Pm-3m CsBr(100) on top of Fd-3m Ge(100) / r2SCAN+rVV10 / separation work: 0.487 J m⁻² / minimum distance across the interface d_min: 2.53 angstrom / interface dipole: -0.407 eV
F-43m NiMnSb(110) on top of Imma Zn2SnO4(010) [spinel (110)] / r2SCAN+rVV10 (remark: this method failed a lab check: work of separation) / separation work: 2.22 J m⁻²
P4/mbm Mo3B2(100) on Pnma ThS2(001), fit 2 / r2SCAN+rVV10 (remark: this method failed a lab check: work of separation) / separation work: 2.12 J m⁻²
R-3c Al2O3(01-12) on top of R-3c Cr2O3(01-12), lattice match 2 / r2SCAN+rVV10 / separation work: 3.90 J m⁻² / minimum distance across the interface d_min: 1.86 angstrom / interface dipole: 0.127 eV
Pnma YScO3(100) on top of P21/c LaTaO4(100) / r2SCAN+rVV10 / separation work: 1.52 J m⁻² / minimum distance across the interface d_min: 2.30 angstrom / interface dipole: 0.728 eV
C2/c V2Se9(110) on P-42m AgIn5Se8(001) / r2SCAN+rVV10 / separation work: 0.258 J m⁻² / minimum distance across the interface d_min: 2.74 angstrom / interface dipole: -0.0934 eV
Fm-3m ThN(100) on top of Fm-3m Ag(100) / r2SCAN+rVV10 / separation work: 1.80 J m⁻² / minimum distance across the interface d_min: 3.06 angstrom / contact potential difference: -2.09 eV
P63/mmc MoS2(0001) on top of Fm-3m NaCl(100) / r2SCAN+rVV10 / separation work: 0.237 J m⁻² / minimum distance across the interface d_min: 3.53 angstrom / interface dipole: 0.0941 eV
Fddd Sc2Se3(111) on top of R-3m CaCN2(01-12), lattice match 2 / r2SCAN+rVV10 / separation work: 0.524 J m⁻² / minimum distance across the interface d_min: 2.13 angstrom / interface dipole: 1.01 eV
P63mc CdBr2(0001) [4H polytype] on top of P63/mmc MoSe2(0001) / r2SCAN+rVV10 / separation work: 0.244 J m⁻² / minimum distance across the interface d_min: 3.64 angstrom / interface dipole: -0.0517 eV
Fm-3m Ir(111) on top of Pnma ScAlO3(100) / r2SCAN+rVV10 (remark: this method failed a lab check: work of separation) / separation work: 1.60 J m⁻²
Fm-3m YP(100) on top of Pnma Sb2Se3(100) / r2SCAN+rVV10 (remark: this method failed a lab check: work of separation) / separation work: 0.452 J m⁻²
P21/c La2SiO5(10-1) on top of Fd-3m Si(100) / r2SCAN+rVV10 / separation work: 1.07 J m⁻² / minimum distance across the interface d_min: 1.72 angstrom / interface dipole: -1.73 eV
Fm-3m Al(100) on I4/mmm Gd2BiO2(001), fit 3 / r2SCAN+rVV10 / separation work: 2.20 J m⁻² / minimum distance across the interface d_min: 3.01 angstrom / contact potential difference: 0.307 eV
P42/nmc HfO2(100) on top of Fm-3m GeTe(110) / r2SCAN+rVV10 / separation work: 0.810 J m⁻² / minimum distance across the interface d_min: 1.87 angstrom / interface dipole: -1.35 eV
Pm-3n Mo3Si(100) on top of Pm-3m HfRu(100) / r2SCAN+rVV10 / separation work: 4.88 J m⁻² / minimum distance across the interface d_min: 2.36 angstrom / contact potential difference: -0.0749 eV
Fm-3m NbN(100) on P3121 B2O3(01-11) / r2SCAN+rVV10 (remark: this method failed a lab check: work of separation) / separation work: 0.546 J m⁻²
Cmcm YGe(010) on top of Pnnm CrB4(001) / r2SCAN+rVV10 / separation work: 2.90 J m⁻² / minimum distance across the interface d_min: 2.14 angstrom / contact potential difference: -0.436 eV
I4/mmm K2HgO2(110) on top of Cmcm Ta3N5(001) / r2SCAN+rVV10 / separation work: 1.75 J m⁻² / minimum distance across the interface d_min: 2.13 angstrom / interface dipole: -2.06 eV
Fd-3m MgIn2S4(100) on top of F-43m ZnSe(100) / r2SCAN+rVV10 / separation work: 1.51 J m⁻² / minimum distance across the interface d_min: 2.33 angstrom / interface dipole: -0.180 eV
R-3m SnSb2Te4(0001) on top of Pnma MoO3(100) / r2SCAN+rVV10 / separation work: 0.278 J m⁻² / minimum distance across the interface d_min: 3.20 angstrom / interface dipole: -1.48 eV
Fm-3m BaO(100) on top of I-42d CuGaSe2(101) / r2SCAN+rVV10 / separation work: 0.558 J m⁻² / minimum distance across the interface d_min: 1.85 angstrom / interface dipole: -1.79 eV
P-6m2 NbN(10-10) on top of Pnnm PtO2(110) / r2SCAN+rVV10 (remark: this method failed a lab check: work of separation) / separation work: 1.38 J m⁻²
Pm-3m LaSn3(110) on top of Cmcm Nb2B3(010) / r2SCAN+rVV10 / separation work: 2.91 J m⁻² / minimum distance across the interface d_min: 2.56 angstrom / contact potential difference: 0.0436 eV